{"compound": "Ge", "space_group": "Fd-3m", "system": "As on Ge's site at the coherent twin boundary on (111), charge +1", "method": "r2SCAN (VASP)", "arsenic Bader net charge at the nearest site to the fault plane [e]": -0.4, "minimum As–Ge separation for the site nearest the fault plane [angstrom]": 2.507, "off-site shift Δr(As) at the site closest to the fault [angstrom]": 0.00, "Q_Bader(As), far from the fault [e]": -0.4, "smallest arsenic–germanium separation well away from the fault [angstrom]": 2.506, "off-site shift Δr(As) at a site remote from the fault [angstrom]": 0.00}
{"compound": "rutile GeO2", "space_group": "P42/mnm", "system": "As on Ge's site next to a vacancy of O, charge +1, atom: As with 5 O at 1.90 to 2.03 Å, part of the defect", "method": "DFT-r2SCAN", "net Bader charge on As in the ground state [e]": 1.84}
{"compound": "GaAs", "system": "complex of H at an interstitial site and an O-on-As substitution, charge 0, atom: As with 4 Ga at 2.43 to 2.44 Å, 3.3 Å from the defect", "method": "DFT-r2SCAN", "net Bader charge on As in the ground state [e]": -0.68, "Bader charge difference Δq of As (defective minus pristine crystal) [e]": -0.01}
{"compound": "GaN", "system": "complex of interstitial Ga and an As-on-N substitution, charge +1, atom: As with 5 Ga at 2.30 to 2.43 Å, part of the defect", "method": "DFT-r2SCAN", "net Bader charge on As in the ground state [e]": -1.01}